{"formula": "Mo(PF2)(PF3)3* fragmentation step giving Mo(PF2)(PF3)2* + PF3* on an Mo(110) slab", "xc": "optB88-vdW//rev-vdW-DF2", "remark": "this method puts whole depositions too far uphill", "ΔE_rxn (species adsorbed separately) [eV]": -0.21}
{"formula": "the reaction RuO(PhEt)* → Ru(PhEt)* + O* on Ru(10-15)", "case": "PhEt: ethylbenzene", "xc": "r2SCAN+rVV10//rev-vdW-DF2", "remark": "this method puts whole depositions too far uphill", "ΔE_rxn (species adsorbed separately) [eV]": -0.72}
{"formula": "methylated amorphous SiO2 (a model of SiOCH), with 2.8 Si-CH3 and 1.4 OH per nm²", "case": "reaction O-H* + SiMe2Cl2 → O-SiMe2Cl* + HCl (SiMe2Cl2 = dichlorodimethylsilane), 1.45 nm² cell", "xc": "r2SCAN+rVV10", "remark": "not checked against measurements; one patch of a glass that a learned potential made; the slab may have a lower form", "adsorbed-product state energy with respect to the isolated reactants [eV]": -0.73, "E(separated products) − E(separated reactants) [eV]": -0.42, "energy cost of desorbing the volatile by-product [eV]": 0.31}